First-principles data

SnRuTe (P21/c) was studied in r2SCAN, where its average net Bader charge per Sn atom equals 0.54 e, its average net Bader charge per Ru atom equals -0.35 e and its average net Bader charge per Te atom equals -0.19 e.
ScMgGa3 (Cmcm) was studied in r2SCAN, where its average net Bader charge per Sc atom equals 1.42 e, its average net Bader charge per Mg atom equals 1.54 e and its average net Bader charge per Ga atom equals -0.99 e.
triclinic Tl3MnSb2S6 (P-1, #2) was studied in r2SCAN, where its average net Bader charge per Tl atom equals 0.60 e, its average net Bader charge per Mn atom equals 1.34 e, its average net Bader charge per Sb atom equals 1.26 e and its average net Bader charge per S atom equals -0.94 e.
Fr2IF (P4/nmm) was studied in r2SCAN+rVV10, where its average net Bader charge per Fr atom equals 0.86 e, its average net Bader charge per I atom equals -0.81 e and its average net Bader charge per F atom equals -0.90 e.
La5InAl5 (P-6m2) was studied in r2SCAN, where its average net Bader charge per La atom equals 1.06 e, its average net Bader charge per In atom equals -1.75 e and its average net Bader charge per Al atom equals -0.71 e.
Within r2SCAN+rVV10, tetragonal Cs2CuICl6 (I4/mmm, #139) is found to have an average net Bader charge per Cs atom of 0.90 e, an average net Bader charge per Cu atom of 0.96 e, an average net Bader charge per I atom of 0.59 e and an average net Bader charge per Cl atom of -0.56 e.
Within r2SCAN+rVV10, RbK2Br3 (Immm) is found to have an average net Bader charge per Rb atom of 0.83 e, an average net Bader charge per K atom of 0.84 e and an average net Bader charge per Br atom of -0.84 e.
Within r2SCAN, triclinic CaAl2B28 (P1, #1) is found to have an average net Bader charge per Ca atom of 1.45 e, an average net Bader charge per Al atom of 2.41 e and an average net Bader charge per B atom of -0.22 e.
Tl2AlCr2Te6 (C2/m) was studied in r2SCAN+rVV10, where its average net Bader charge per Tl atom equals 0.47 e, its average net Bader charge per Al atom equals 1.94 e, its average net Bader charge per Cr atom equals 1.01 e and its average net Bader charge per Te atom equals -0.82 e.
Within r2SCAN, cubic HfCo2Zn (Fm-3m, #225) is found to have an average net Bader charge per Hf atom of 1.43 e, an average net Bader charge per Co atom of -0.69 e and an average net Bader charge per Zn atom of -0.06 e.
trigonal Rb2LiRhBr6 (P-3m1, #164) was studied in r2SCAN+rVV10, where its average net Bader charge per Rb atom equals 0.87 e, its average net Bader charge per Li atom equals 0.90 e, its average net Bader charge per Rh atom equals 0.71 e and its average net Bader charge per Br atom equals -0.56 e.
Within r2SCAN+rVV10, orthorhombic Rb2ScSe3 (Cmcm, #63) is found to have an average net Bader charge per Rb atom of 0.81 e, an average net Bader charge per Sc atom of 1.72 e and an average net Bader charge per Se atom of -1.11 e.
tetragonal Zr2TiPtN (P4/mmm, #123) was studied in r2SCAN, where its average net Bader charge per Zr atom equals 1.66 e, its average net Bader charge per Ti atom equals 1.33 e, its average net Bader charge per Pt atom equals -2.63 e and its average net Bader charge per N atom equals -2.04 e.
Within r2SCAN, rhombohedral Cs2PaW3O12 (R-3m, #166) is found to have an average net Bader charge per Cs atom of 0.92 e, an average net Bader charge per Pa atom of 2.98 e, an average net Bader charge per W atom of 3.11 e and an average net Bader charge per O atom of -1.18 e.
Within r2SCAN+U, monoclinic Li4NiMn3(PO4)4 (Pm, #6) is found to have an average net Bader charge per Li atom of 0.91 e, an average net Bader charge per Ni atom of 1.42 e, an average net Bader charge per Mn atom of 1.60 e, an average net Bader charge per P atom of 3.86 e and an average net Bader charge per O atom of -1.58 e.
Within r2SCAN, Sr2FeO3S (P4/nmm) is found to have an average net Bader charge per Sr atom of 1.57 e, an average net Bader charge per Fe atom of 1.77 e, an average net Bader charge per O atom of -1.26 e and an average net Bader charge per S atom of -1.14 e.